Calculated properties

According to r²SCAN+U+rVV10, MnScInBr<sub>6</sub> (space group #149) has a total magnetic moment per atom of 0.00 Bohr magnetons per atom.

At the r²SCAN+U level, SrMgCo2F8 (space group P2/m) shows an abs(C<sub>Q</sub>) for Mg of 5.30 MHz, a highest ν<sub>NQR</sub>(Mg) of 1.56 MHz, an electric field gradient V<sub>zz</sub> at Co of 7.90 ×10²¹ V/m², a η<sub>Q</sub>(Co) of 0.85, an abs(C<sub>Q</sub>) for Co of 80.2 MHz and a highest ν<sub>NQR</sub>(Co) of 15.8 MHz.

At the HSE06 level, Ba2Ag2TeSe2 (space group C2/m) shows a computed minimum direct energy gap of 1.71 eV, a computed E<sub>g</sub>^SOC of 1.58 eV and a computed minimum direct band gap with spin-orbit coupling of 1.58 eV.

At the r²SCAN+rVV10 level, C<sub>12</sub>H<sub>24</sub>CuN<sub>10</sub>O<sub>8</sub> (space group #2) shows a stiffness coefficient c<sub>11</sub> of 21.7 GPa, a stiffness coefficient c<sub>12</sub> of 10.9 GPa, a stiffness coefficient c<sub>13</sub> of 14.0 GPa, a stiffness coefficient c<sub>22</sub> of 57.9 GPa, a stiffness coefficient c<sub>23</sub> of 47.8 GPa and a stiffness coefficient c<sub>33</sub> of 70.7 GPa.

At the r²SCAN level, K2NaAgF6 (space group Fm-3m) shows a computed bandgap energy of 1.30 eV.

At the r²SCAN level, LiSiF<sub>5</sub> (space group #15) shows a nearest-neighbour Si–F distance of 1.65 angstrom and a nearest-neighbour Li–F distance of 1.84 angstrom.

According to r²SCAN+U+rVV10, KMnRhCl<sub>6</sub> (space group #149) has a Mn local moment of 4.49 μ_B.

At the r²SCAN level, LaNiIrSnP (space group #129) shows a stiffness coefficient c<sub>11</sub> of 236 GPa, a stiffness coefficient c<sub>12</sub> of 108 GPa, a stiffness coefficient c<sub>13</sub> of 92.5 GPa, a stiffness coefficient c<sub>33</sub> of 244 GPa, a stiffness coefficient c<sub>44</sub> of 93.3 GPa and a stiffness coefficient c<sub>66</sub> of 108 GPa.

At the r²SCAN level, YPd2Pt (space group P4/mmm) shows an Im ε<sub>inter</sub> at ħω = 3 eV of 17 and an Im ε<sub>inter</sub> at ħω = 5 eV of 9.9.

At the r²SCAN+rVV10 level, FrBaTaS<sub>4</sub> (space group #11) shows a nearest-neighbour Ta–S distance of 2.26 angstrom, a nearest-neighbour Ba–S distance of 3.18 angstrom and a nearest-neighbour Fr–S distance of 3.59 angstrom.

At the r²SCAN level, Sc2NH2 (space group P-3m1) shows an Im ε<sub>inter</sub> at ħω = 3 eV of 6.1 and an Im ε<sub>inter</sub> at ħω = 5 eV of 4.3.

At the r²SCAN level, Nb2MoB2 (space group P4/mbm) shows an Im ε<sub>inter</sub> at ħω = 3 eV of 22 and an Im ε<sub>inter</sub> at ħω = 5 eV of 14.

At the r²SCAN level, WMo<sub>14</sub>Cr (space group #123) shows a G-modulus of 126 GPa, an elastic modulus of 326 GPa, a Poisson ratio of 0.29, a density of 10.6 g/cc, a bulk modulus B of 261 GPa and a universal anisotropy index A^U of 0.24.

According to r²SCAN, Mg<sub>3</sub>GaSn<sub>4</sub> (space group #47) has a volume per atom of 23.3 Å³ per atom.

At the r²SCAN+rVV10 level, BeIn<sub>2</sub>Se<sub>4</sub> (space group #121) shows a volume per atom of 25.6 Å³ per atom.

At the r²SCAN level, La<sub>4</sub>GaSi<sub>3</sub> (space group #25) shows a bulk elastic modulus of 64 GPa.